Within DFT-r2SCAN, Ca3Al3N5 (P-1) is found to have a rigidity modulus of 64.6 GPa, an E-modulus of 165 GPa, a Poisson's ratio of 0.28, a ρ of 3.10 g/cm^3, a bulk modulus B of 120 GPa and a universal elastic anisotropy (A$_{U}$) of 1.3.
Ti$_{2}$Ni$_{2}$Ga (P4/mbm, no. 127) was studied in DFT-r2SCAN, where its rigidity modulus equals 74.0 GPa, its E-modulus equals 193 GPa, its Poisson's ratio equals 0.30, its ρ equals 6.88 g/cm^3, its bulk modulus B equals 164 GPa and its universal elastic anisotropy (A$_{U}$) equals 0.11.
LaYPd4Ga2 (P-6m2) was studied in DFT-r2SCAN, where its rigidity modulus equals 34.0 GPa, its E-modulus equals 91.8 GPa, its Poisson's ratio equals 0.35, its ρ equals 8.41 g/cm^3, its bulk modulus B equals 101 GPa and its universal elastic anisotropy (A$_{U}$) equals 0.17.
Ba$_{3}$SrPa$_{2}$O$_{9}$ (C2, no. 5) was studied in DFT-r2SCAN, where its rigidity modulus equals 43.8 GPa, its E-modulus equals 115 GPa, its Poisson's ratio equals 0.31, its ρ equals 6.95 g/cm^3, its bulk modulus B equals 101 GPa and its universal elastic anisotropy (A$_{U}$) equals 0.09.